Compound  Space group  Case  experiment  Method  Remark  Result
hexagonal Ti3V2Si3  P6_3/mcm, hexagonal  under biaxial strain of -2% in the (10-10) plane  -  PBEsol  -  cell length c 4.793 Å; density ρ 5.022 g/cm3; nearest-neighbor distance averaged over all atoms 2.488 Å; shortest V–X distance (X in the first shell) 2.397 Å; longest center-to-vertex distance in the V coordination polyhedron 2.528 Å; out-of-plane strain ε⊥ for the (10-10) orientation 1.342 %
spinel Zr3N4  -  -  Zr3N4 (amorphous): static permittivity 36 (film, grown by atomic layer deposition)  r2SCAN  doubtful  static εr 86.9
orthorhombic AlB5N6  Amm2, orthorhombic  at 3 gigapascals  -  rev-vdW-DF2  -  a-axis lattice constant 6.198 Å; b-axis length 2.584 Å; cell length c 13.73 Å; density ρ 2.493 g/cm3; nearest-neighbor distance averaged over all atoms 1.472 Å; shortest N–X distance (X in the first shell) 1.374 Å
trigonal LaScO3  P-3m1, trigonal  -  LaScO3 (perovskite, Pnma): density 5.786 g/cm³ (from unit-cell volume)  PBE  -  density ρ 5.506 g/cm3; nearest-neighbor distance averaged over all atoms 2.238 Å; a-axis lattice constant 3.713 Å; cell length c 11.71 Å; avg. NN distance at the Sc site (4 neighbors) 2.156 Å
hexagonal close-packed Pt  -  -  -  r2SCAN  -  N(E) within ~0.2 eV of EF 1.686 states/eV per atom; mean carrier speed at the Fermi energy 4.159 10⁵ m/s
NaCl-type SnSb  -  under biaxial strain of +2.4% in the (001) plane  -  SevenNet-l3i5 (machine-learned potential)  -  min. optical phonon freq. at Γ (imag. as negative) -75.00 1/cm
HfTiO4  Cm  +3% biaxial strain in the (010) plane, other dimensions held  -  PW91  doubtful  average electron effective mass 6.47 m_e
YBaCuFeO5  P4mm  +2.4% biaxial strain in the (001) plane  -  CHGNet 0.3.0 (machine-learned potential)  -  volume per atom 13.9 Å^3/atom
trigonal MoRu3  P3m1, trigonal  +3% strain applied along the [0001] axis  -  r2SCAN  -  strain energy per atom 19.39 meV atom⁻¹; uniaxial stress (+ tensile, − compressive) 14.46 GPa; N(E) within ~0.4 eV of EF 0.902 states/eV per atom
rhombohedral PbZnSe2  R-3m, rhombohedral  under biaxial strain of -3.6% in the (0001) plane  -  PBEsol  -  a-axis lattice constant 3.843 Å; cell length c 20.72 Å; density ρ 8.094 g/cm3; nearest-neighbor distance averaged over all atoms 2.727 Å; shortest Se–X distance (X in the first shell) 2.632 Å; longest center-to-vertex distance in the Se coordination polyhedron 3.012 Å
KBaTiNbO6  F-43m  -  -  r2SCAN  doubtful  mh* (harmonic average over directions) 1.364 m_e
tetragonal TiSiO4  P-42_1m, tetragonal  constrained to the GeSiO4 lattice  -  rigid-ion Morse (force field)  -  bulk modulus B 333 GPa